Simulation summary

At the HSE06 level, Hf substituting for Pb in PbO2 [Pnma] (1 in 8) (remark: doubtful: the average over energy may be far from the value at the Fermi level itself, and can even change the other way) shows a density of states within about 0.4 eV of the Fermi level of 0.026 states/eV per atom.
According to GGA-PBEsol, zirconium substituting for palladium (Zr_Pd) in delafossite CoPdO2 [R-3m] (1-in-7 replacement) has a density of states within about 0.4 eV of the Fermi level of 0.303 states/eV per atom.
According to r²SCAN+D3(BJ)-ATM, a neutral O vacancy (next to 1 Ir) in K2IrO4 [C2/m] (28-atom cell) has a density of states within about 0.4 eV of the Fermi level of 0.310 states/eV per atom, a spin polarisation near the Fermi level of 91.71 % and a net spin moment of the cell of 6 μB.
At the HSE06 level, aluminum substituting for iron (Al_Fe) in IrFeV6 [Pm-3] (1-in-4 replacement) shows a density of states within about 0.4 eV of the Fermi level of 0.513 states/eV per atom.
At the r²SCAN-L level, Si substituting for As in Ag2ZnAsS4 [I-4] (1 in 4) (remark: doubtful: the cells may differ in a second way, such as a distortion that only some of them made, so their differences needn't come from the stated change) shows a density of states within about 0.4 eV of the Fermi level of 0.181 states/eV per atom.
According to r²SCAN, a neutral lanthanum monovacancy (V_La) in Cr2LaSi2C [P4/mmm] (24-atom simulation cell) (remark: doubtful: the cells may be in different spin or electronic states, so their differences needn't come from the stated change) has a density of states within about 0.4 eV of the Fermi level of 0.457 states/eV per atom.
At the GGA-PBEsol level, lanthanum substituting for yttrium (La_Y) (site 2 of 2) in BiY3Te2 [C2/m] (1-in-15 replacement) shows a density of states within about 0.4 eV of the Fermi level of 0.465 states/eV per atom.
According to r²SCAN, Ni3PdAu3In2 [Cm] has a density of states within about 0.4 eV of the Fermi level of 0.619 states/eV per atom, a shear modulus (Hill average) of 29.65 GPa, a Young's modulus (Hill average) of 83.67 GPa, an energy of mixing from Pd4Au3In2 and Ni4Au3In2 in the C2/m structure of 19.18 meV/atom, a Poisson's ratio (Hill average) of 0.411 and a longitudinal speed of sound in a polycrystal of 3.849 km/s.